1. cassiterite (tin(IV) oxide), substitutional vanadium impurity at the tin site, in its lowest form at each charge: HSE06 hybrid DFT (remark: not checked against measurements) E(-1/0) - E_VBM 2.79 eV, rate of change with pressure of E_T − E_V for the (0/-1) level 30 meV/GPa, pressure coefficient of E_C − ε(0/-1) 25 meV/GPa
2. 4H-carborundum, substitutional aluminum impurity at the carbon site, 4H polytype, hexagonal (h) C site, charge +4, 1 unpaired electron, Al relaxed off the site, like an interstitial beside a vacancy, no free-carrier scattering, averaged over directions: r²SCAN + T-matrix and Boltzmann transport (remark: this method missed its lab check on dopants that give free carriers; the defect's scattering is probably a little low; leaves out scattering by the defect's spin or reorientation; rough, as it's largely extrapolated to long waves; rough, as its electronic state depends on the k-points) lattice thermal conductivity at 300 K for a defect concentration of 1 × 10²¹ cm⁻³ 43.0 W m⁻¹ K⁻¹
3. monoclinic hafnium(IV) oxide, pair made of the nitrogen interstitial and a substitutional tin impurity at the hafnium site, charge +2, spin 1/2, about C1 symmetry, nucleus: Hf with 7 O at 2.02 to 2.26 Å and 1 N at 2.94 Å, 2.94 Å from the atom with the most spin: r²SCAN on HSE06 geometries (remark: the isotropic part lacks core polarization) A_iso(¹⁷⁷Hf) 24.3 MHz, ¹⁷⁷Hf dipolar HFC A_dip (A∥ = A_iso + 2A_dip) 1.47 MHz
4. clean (111) surface of rhodium, band of the symmetric Rh-C stretch of C bonded to O and three Rh (mixed with the motion of the slab's own bonds; one mode per cell) at the reacting site after the step Ni(CO)4 → Ni(CO)3* + CO*, 1.0 nm² cell: GGA-PBEsol (remark: such values missed their lab check in r2SCAN+rVV10; the product may have lower forms) harmonic vibrational frequency 389 1/cm